We ran r2SCAN meta-GGA on a near-interface O vacancy complexed with 2 H atoms at Al$_2$O$_3$/Al$_{0.25}$Ga$_{0.75}$N(0001) (0.8 Å into the amorphous Al2O3 from interface 1, the Ga face, (0001), of Al0.25Ga0.75N against Al2O3) (remark: one site in one model; a metastable level in HSE06; the passivant doesn't stay bonded at the defect; the same calculation in HSE06 missed its lab check) and found that its defect transition level (+2/+1) above E$_V$ of Al$_{0.25}$Ga$_{0.75}$N is 2.83 eV and its defect transition level (+1/0) above E$_V$ of Al$_{0.25}$Ga$_{0.75}$N is 0.87 eV.
When an O vacancy near the interface of SiO$_2$ deposited on the polar faces of Al$_{0.25}$Ga$_{0.75}$N (1.0 Å into the amorphous SiO2 from interface 1, the metal face, (0001), of Al0.25Ga0.75N against SiO2) is calculated with HSE06 hybrid DFT (remark: one site in one model; includes a wider rearrangement of the stack; this method missed its lab check), the defect transition level (+2/0) above E$_V$ of Al$_{0.25}$Ga$_{0.75}$N is 2.25 eV.
We ran TASK on an N-vacancy–2F complex near the interface of a Si$_3$N$_4$ overlayer on the polar Al$_{0.25}$Ga$_{0.75}$N faces (1.4 Å into the Al0.25Ga0.75N from interface 1, the metal face, (0001), of Al0.25Ga0.75N against Si3N4) (remark: one site in one model; a metastable level in HSE06; the same calculation in HSE06 missed its lab check) and found that its defect transition level (+1/0) above E$_V$ of Al$_{0.25}$Ga$_{0.75}$N is 3.34 eV and its defect transition level (0/-1) above E$_V$ of Al$_{0.25}$Ga$_{0.75}$N is 2.47 eV.